DFT results

Crystal & Space group & Case & Method & Remark & Result \\
\hline
m-zirconium dioxide & - & Ni substitutional on Zr (Ni$_\text{Zr}$) & HSE & this method missed its lab check on levels & zero-phonon line for electron capture in charge state -1 3.88 eV; reorganisation energy λ for electron capture by a centre of charge -1 1.22 eV; mean phonon energy E$_{ph}$ for capture of an electron by the -1 charge state 73 meV; Huang–Rhys factor S (lower bound, electron capture, q = -1) 16.8; classical ΔE$_b$ for nonradiative electron capture at charge -1 1.45 eV; emission peak energy for radiative electron capture in charge state -1 2.66 eV \\
tetragonal BTO & P4mm & Fe substitutional on Ba (Fe$_\text{Ba}$) & r2SCAN with HSE06 band edges & the perfect host is probably unstable at 0 K; this method missed its lab check on levels & zero-phonon line for hole capture in charge state 0 2.20 eV; relaxation energy for hole capture in charge state 0 1.70 eV; mean phonon energy of the q → q + 1 hole-capture transition with q = 0 41 meV; lower limit of the Huang-Rhys parameter for hole capture at q = 0 41.7; classical nonradiative hole-trapping barrier (defect charge 0 before capture) 0.04 eV \\
beta-gallium(III) oxide & - & N substitutional on O (N$_\text{O}$), on the 4i site with 3 Ga neighbours at a mean 1.87 Å & r2SCAN with HSE06 band edges & this method missed its lab check on levels & zero-phonon line for hole capture in charge state -1 3.03 eV; relaxation energy for hole capture in charge state -1 1.01 eV; mean phonon energy of the q → q + 1 hole-capture transition with q = -1 57 meV; lower limit of the Huang-Rhys parameter for hole capture at q = -1 17.7; classical nonradiative hole-trapping barrier (defect charge -1 before capture) 1.02 eV; free-to-bound emission linewidth at 300 K (hole capture in charge state -1) 0.63 eV \\
diamond-cubic Ge & Fd-3m & Br on Ge's site & HSE & an unsure finite-size correction; a charge may not be stable; this method missed its lab check on levels & zero-phonon line for hole capture in charge state 0 0.45 eV; relaxation energy for hole capture in charge state 0 0.25 eV; mean phonon energy of the q → q + 1 hole-capture transition with q = 0 16 meV; classical nonradiative hole-trapping barrier (defect charge 0 before capture) 0.04 eV \\
cubic SrTiO3 & Pm-3m & Cu on Sr's site & DD-RSH-CAM & this method missed its lab check on levels & zero-phonon line for electron capture in charge state +1 3.64 eV; reorganisation energy λ for electron capture by a centre of charge +1 1.50 eV; mean phonon energy E$_{ph}$ for capture of an electron by the +1 charge state 79 meV; Huang–Rhys factor S (lower bound, electron capture, q = +1) 19.0; classical ΔE$_b$ for nonradiative electron capture at charge +1 0.76 eV; emission peak energy for radiative electron capture in charge state +1 2.14 eV \\
In3AlAs4 & P-43m & Fe on Al's site, an ordered alloy & DD-RSH-CAM & this method missed its lab check on levels & zero-phonon line for electron capture in charge state 0 0.72 eV; reorganisation energy λ for electron capture by a centre of charge 0 0.15 eV; mean phonon energy E$_{ph}$ for capture of an electron by the 0 charge state 24 meV; Huang–Rhys factor S (lower bound, electron capture, q = 0) 6.1; classical ΔE$_b$ for nonradiative electron capture at charge 0 0.56 eV; emission peak energy for radiative electron capture in charge state 0 0.57 eV \\
alpha-GeSe & Pnma & Sn on Se's site & r2SCAN+rVV10 with HSE06 band edges & a charge may not be stable & zero-phonon line for hole capture in charge state -1 0.74 eV; relaxation energy for hole capture in charge state -1 0.17 eV; mean phonon energy of the q → q + 1 hole-capture transition with q = -1 16 meV; lower limit of the Huang-Rhys parameter for hole capture at q = -1 10.5; classical nonradiative hole-trapping barrier (defect charge -1 before capture) 0.48 eV; free-to-bound emission linewidth at 300 K (hole capture in charge state -1) 0.22 eV \\
zinc-blende gallium(III) phosphide & - & C substitutional on Ga (C$_\text{Ga}$) & DD-RSH-CAM & this method missed its lab check on levels & zero-phonon line for hole capture in charge state 0 1.23 eV; relaxation energy for hole capture in charge state 0 0.81 eV; mean phonon energy of the q → q + 1 hole-capture transition with q = 0 19 meV; lower limit of the Huang-Rhys parameter for hole capture at q = 0 43.4; classical nonradiative hole-trapping barrier (defect charge 0 before capture) 0.06 eV \\
ZnInGaO$_4$ (indium gallium zinc oxide) & R3m & K substitutional on In (K$_\text{In}$) & r2SCAN with HSE06 band edges + a polaron self-interaction correction & - & zero-phonon line for electron capture in charge state -1 1.82 eV; reorganisation energy λ for electron capture by a centre of charge -1 0.89 eV; mean phonon energy E$_{ph}$ for capture of an electron by the -1 charge state 47 meV; Huang–Rhys factor S (lower bound, electron capture, q = -1) 19.0; classical ΔE$_b$ for nonradiative electron capture at charge -1 0.25 eV; 300 K emission peak width (FWHM) for capture of a CBM electron by the -1 charge state 0.57 eV \\
h-boron nitride & - & As substitutional on B (As$_\text{B}$) & HSE & a charge may not be stable & zero-phonon line for electron capture in charge state +1 4.66 eV; reorganisation energy λ for electron capture by a centre of charge +1 0.84 eV; mean phonon energy E$_{ph}$ for capture of an electron by the +1 charge state 94 meV; Huang–Rhys factor S (lower bound, electron capture, q = +1) 9.0; classical ΔE$_b$ for nonradiative electron capture at charge +1 4.31 eV; emission peak energy for radiative electron capture in charge state +1 3.82 eV \\
zinc-blende boron phosphide & - & Ni substitutional on B (Ni$_\text{B}$) & DD-RSH-CAM & this method missed its lab check on levels & zero-phonon line for electron capture in charge state 0 0.98 eV; reorganisation energy λ for electron capture by a centre of charge 0 0.13 eV; mean phonon energy E$_{ph}$ for capture of an electron by the 0 charge state 81 meV; Huang–Rhys factor S (lower bound, electron capture, q = 0) 1.6; classical ΔE$_b$ for nonradiative electron capture at charge 0 1.37 eV; emission peak energy for radiative electron capture in charge state 0 0.85 eV \\
alpha-arsenic selenide & - & W interstitial (W$_\text{i}$) & r2SCAN+rVV10 with HSE06 band edges & a lower state may be missing & zero-phonon line for electron capture in charge state +1 1.10 eV; reorganisation energy λ for electron capture by a centre of charge +1 0.14 eV; mean phonon energy E$_{ph}$ for capture of an electron by the +1 charge state 19 meV; Huang–Rhys factor S (lower bound, electron capture, q = +1) 7.4; classical ΔE$_b$ for nonradiative electron capture at charge +1 1.65 eV; 300 K emission peak width (FWHM) for capture of a CBM electron by the +1 charge state 0.21 eV \\
2H-molybdenum disulphide & P6$_3$/mmc & Ge substitutional on S (Ge$_\text{S}$) & HSE & - & zero-phonon line for hole capture in charge state -2 1.01 eV; relaxation energy for hole capture in charge state -2 0.13 eV; mean phonon energy of the q → q + 1 hole-capture transition with q = -2 25 meV; lower limit of the Huang-Rhys parameter for hole capture at q = -2 5.2; classical nonradiative hole-trapping barrier (defect charge -2 before capture) 1.48 eV; emission maximum assuming radiative hole capture by a center of charge -2 0.88 eV \\
GaAl7N8 & Cm & La on Al's site, an ordered alloy, on the 2a site with 4 N neighbours at a mean 1.90 Å & r2SCAN with HSE06 band edges + a polaron self-interaction correction & - & zero-phonon line for electron capture in charge state +1 4.33 eV; reorganisation energy λ for electron capture by a centre of charge +1 0.66 eV; mean phonon energy E$_{ph}$ for capture of an electron by the +1 charge state 68 meV; Huang–Rhys factor S (lower bound, electron capture, q = +1) 9.8; classical ΔE$_b$ for nonradiative electron capture at charge +1 5.06 eV; 300 K emission peak width (FWHM) for capture of a CBM electron by the +1 charge state 0.54 eV \\
antimonselite (antimony triselenide) & - & B substitutional on Sb (B$_\text{Sb}$), on the 4c site with 6 Se neighbours at a mean 2.95 Å & r2SCAN+rVV10 with HSE06 band edges & a lower state may be missing & zero-phonon line for hole capture in charge state -2 0.86 eV; relaxation energy for hole capture in charge state -2 0.52 eV; mean phonon energy of the q → q + 1 hole-capture transition with q = -2 8 meV; lower limit of the Huang-Rhys parameter for hole capture at q = -2 65.9; classical nonradiative hole-trapping barrier (defect charge -2 before capture) 0.05 eV \\
zinc-blende indium(III) phosphide & F-43m & Pt interstitial (Pt$_\text{i}$) & r2SCAN+rVV10 with HSE06 band edges & a lower state may be missing & zero-phonon line for electron capture in charge state +1 0.95 eV; reorganisation energy λ for electron capture by a centre of charge +1 0.17 eV; mean phonon energy E$_{ph}$ for capture of an electron by the +1 charge state 26 meV; Huang–Rhys factor S (lower bound, electron capture, q = +1) 6.7; classical ΔE$_b$ for nonradiative electron capture at charge +1 0.87 eV; 300 K emission peak width (FWHM) for capture of a CBM electron by the +1 charge state 0.23 eV \\